DFT results

MACE-MPA-0 (machine-learned potential) gives CaMgTl2Br5Cl (space group P1, triclinic) an energy of formation of -1.59 eV per atom. RPA@r²SCAN gives LiZrIrGe (space group F-43m) an energy of formation of -0.78 eV per atom. DFT (LDA) predicts that SrIrSi (space group P4/nmm, tetragonal) (remark: doubtful: it relaxed to a cell whose proportions differ from the given one's by over 8%) has an energy of formation of -0.78 eV per atom. DFT (LDA) predicts that Cr2Tl (space group I4/mmm, tetragonal) has an energy of formation of 0.55 eV per atom. BEEF-vdW gives Al3B2As5 (space group Imm2, orthorhombic) an energy of formation of -0.14 eV per atom. MACE-MPA-0 (machine-learned potential) predicts that Sc4GeSe2S (space group P2/m, monoclinic) has an energy of formation of -1.52 eV per atom. DFT-r2SCAN gives ZrNb2TaS8 (space group P3m1) (remark: doubtful: it includes the strain energy of another functional's geometry) an energy of formation of -1.29 eV per atom. OFR2 predicts that MgAg3 (space group Pmmm, orthorhombic) has an energy of formation of -0.10 eV per atom. DFT (LDA) predicts that C2HgN2Te2 (space group P21/c, monoclinic) (remark: doubtful: it includes the strain energy of another functional's geometry) has an energy of formation of 0.56 eV per atom. MACE-MPA-0 (machine-learned potential) gives Ru3Sb2 (space group P-3m1, trigonal) an energy of formation of 0.14 eV per atom. DFT-HSE06 predicts that Sr3Zn3Bi2AsH3 (space group R3, rhombohedral) has an energy of formation of -0.65 eV per atom. DFT (LDA) gives Ca4N2ClI (space group R-3m) an energy of formation of -1.73 eV per atom.